DFT results

compound & symmetry & system & functional & remark & result \\
\hline
Mg14NiSn & Amm2 & - & TM & - & DOS within ~0.4 eV of E$_F$ 0.407 states/eV per atom \\
FePd$_2$Ni$_5$ & I4/mmm, tetragonal & neutral vacancy on the iron sublattice, 32-atom host supercell & r²SCAN & - & average outward displacement of the defect's nearest neighbors -0.039 Å; maximum host-atom displacement 0.071 Å \\
LaNiO3 & Imma & neutral Li interstitial, 40-atom cell & PBEsol+DMFT & - & largest long-lived d-shell local moment in the paramagnetic state 0.912 μ_B; instantaneous d-shell moment (maximum over sites) 1.465 μ_B \\
Mg$_3$Sc$_4$Hf & P4/mmm, tetragonal & - & r²SCAN & - & DOS within ~0.2 eV of E$_F$ 0.933 states/eV per atom \\
TaMo$_4$Si$_3$ & C2/c, monoclinic & neutral molybdenum-on-tantalum antisite defect, 32-atom host supercell & BEEF-vdW & - & DOS within ~0.4 eV of E$_F$ 0.659 states/eV per atom \\
TaGe & P213 & Sn substituting for Ge, 1 in 16 & MACE-MPA-0 (machine-learned potential) & - & substitution energy 0.96 eV \\
Ca$_2$LuSbO$_6$ & R$\bar{3}$, rhombohedral & (11$\bar{2}$0) surface plane, 5.7-Å-thick slab & PBEsol+D3 & - & IP 5.17 eV \\
Hf2Zr2Co2In5 & P2/m & neutral Co-on-In antisite (next to 1 Co, 4 Hf, 5 In and 2 Zr), 33-atom cell & HSE06 & - & spin polarisation in the vicinity of the Fermi level 15.63 %; net spin magnetisation per cell 5.191 μ_B; highest spin moment of any atom 1.975 μ_B \\
CoNi$_4$O$_8$ & C2/m, monoclinic & substitutional platinum on the nickel site (site 3 of 3), site fraction 1/8 & PBEsol & doubtful: the cell isn't fully relaxed & substitution energy 1.35 eV \\
Nb$_6$PdGa & Pm$\bar{3}$, cubic & neutral carbon in an interstitial position, 32-atom host supercell & HSEsol & - & DOS within ~0.4 eV of E$_F$ 0.840 states/eV per atom \\
RuAl2 & Fddd & (001) surface, 8.8 Å film & optB86b-vdW & doubtful: it includes the strain energy of another functional's geometry & E$_{surf}$ 2.15 J m⁻² \\
SrCO$_3$ (strontium carbonate) & P2$_1$/m, monoclinic & (010) surface plane, 10.1-Å-thick slab & r²SCAN & - & electron affinity χ 1.51 eV \\
Pd2Te3 & R-3 & - & HSE06 & doubtful: it includes the strain energy of another functional's geometry & heat of formation -0.41 eV per atom \\
HfZr$_2$Ru$_3$Ge$_2$Si & Amm2, orthorhombic & - & r²SCAN & - & ρ 9.581 g/cm3; ⟨d$_{NN}$⟩ 2.586 Å; cell length a 3.674 Å; cell length b 11.70 Å; lattice constant c 6.755 Å; avg. distance from Hf to its 11 NNs 2.890 Å \\
ordered Ge$_{0.5}$Sn$_{0.5}$Se$_{0.125}$S$_{0.125}$Te$_{0.75}$ & I4mm, tetragonal & - & SOGGA & doubtful: the cell and its end members may not have kept one structure & ΔE$_{mix}$ vs. P4mm Ge$_2$Sn$_2$STe$_3$ and P4mm Ge$_2$Sn$_2$SeTe$_3$ 0.661 meV per atom \\
MgNi6As2P2 & Amm2 & - & MACE-MPA-0 (machine-learned potential) & - & bulk modulus 142 GPa \\